DFT results

Task: estimate the DFT (r2SCAN) result for a Re contact to N-terminated diamond (100).
Answer: interfacial energy per unit area (γ_int) 3.61 J/m2

Q: What does r2SCAN+rVV10 give for bilayer TaCoTe₂ (remark: this method failed a lab check: work of separation)?
A: The work of separation is 0.384 J/m2.

Task: estimate the r2SCAN+rVV10 result for In (001) (I4/mmm) deposited on Pd₄S (001) (P4̄2₁c).
Answer: work of separation 3.12 J/m2, minimum interfacial distance 2.55 Å and work function difference (film minus the substrate) -0.82 eV

Task: estimate the r2SCAN+rVV10 with HSE06 band edges result for Pm-3m FeCo(110) on P31c Si3N4(10-10) (remark: this method failed a lab check: a barrier's change between two metals on one substrate).
Answer: Ec − EF at the interface 4.24 eV and EF − Ev at the interface 1.90 eV

Q: What does DFT (r2SCAN) give for Ge(001)/NiGe(010) heterointerface with N atoms occupying Ge sites (1.55×10¹⁴ per cm²) (remark: another sort of site lies lower; an idealized interface; this method failed its lab check)?
A: The energy difference ΔE (Ni site in the bulk-like region of NiGe minus main interfacial site) is 0.53 eV and the energy difference ΔE (Ge site in the bulk-like region of NiGe minus main interfacial site) is 1.85 eV.

Task: estimate the DFT (r2SCAN) result for α-FeSi2 on Si(001), with segregated Ge.
Answer: interfacial energy per unit area (γ_int) 1.23 J/m2

Task: estimate the r2SCAN+rVV10 with HSE06 band edges result for a film of PdCoO₂ (011̄2) (R3̄m) on ScAlN₂ (010) (Pmc2₁) [wurtzite (10-10)] (remark: this method failed a lab check: a barrier's change between two metals on one substrate).
Answer: Ec − EF at the interface 2.70 eV and EF − Ev at the interface 1.51 eV

Q: What does r2SCAN+rVV10 with HSE06 band edges give for a film of TiSi₂ (111) (Fddd) on Li₂PdO₂ (001) (Immm) (remark: this method failed a lab check: a barrier's change between two metals on one substrate)?
A: The Ec − EF at the interface is 0.85 eV and the EF − Ev at the interface is 2.40 eV.

Q: What does hybrid DFT (HSE06) give for GaSb (100) (F4̄3m) on top of CdZnTe₂ (001) (P4̄m2) [zincblende (100)], coincidence cell 4 (remark: not checked against measurements)?
A: The valence band discontinuity ΔEv (positive if higher in the film) is 0.49 eV and the conduction band discontinuity ΔEc (positive if higher in the film) is -0.40 eV.

Task: estimate the r2SCAN+rVV10 with dielectric-dependent hybrid r2SCAN band edges result for InGaAs₂ (100) (P4̄m2) [zincblende (110)] on top of ZnSnP₂ (110) (I4̄2d) (remark: not checked against measurements).
Answer: valence band discontinuity ΔEv (positive if higher in the film) 0.46 eV and conduction band discontinuity ΔEc (positive if higher in the film) -0.73 eV

Task: estimate the r2SCAN+rVV10 result for Cmcm V2B3(111) on Pnma Ca2Ge(001).
Answer: minimum interfacial distance 2.21 Å and interfacial dipole 2.00 eV

Task: estimate the DFT (r2SCAN) result for a film of largely disordered Tl on a-HfO₂, interfacial oxygen 4.5 nm⁻² (remark: a learned potential made the glass; this method failed its lab check).
Answer: WF_eff 4.964 eV